With DFT (r2SCAN), we obtain for Ti3C2N [P-3m1] a resistivity from phonons at 300 K (in the basal plane) of 11.03 μΩ cm, a resistivity from phonons at 300 K (along c) of 16.74 μΩ cm, an electron-phonon coupling constant λ of 0.322 and an electrons' mean free path at 300 K of 11.18 nm. Calculations on Ag2GeSiSr [I4mm] with DFT-PBEsol yield a resistivity times mean free path, ρλ (in the basal plane) of 17.26 10⁻¹⁶ Ω m², a resistivity times mean free path, ρλ (along c) of 11.67 10⁻¹⁶ Ω m², a Poisson's ratio (Hill average) of 0.270, a longitudinal speed of sound in a polycrystal of 4.510 km/s, a transverse speed of sound in a polycrystal of 2.533 km/s and an elastic Debye temperature of 308.4 K. With AK13, we obtain for AlAs4In4P [R3m] a hole mass (harmonic mean over directions) of 0.203 m_e. With DFT-PBEsol, we obtain for AlF6Rb2 [P-3m1] (fixed K2AlF6 cell) a mean distance to the nearest neighbour of 2.023 Å and a mean distance from the Rb site to its 12 nearest neighbours of 2.860 Å.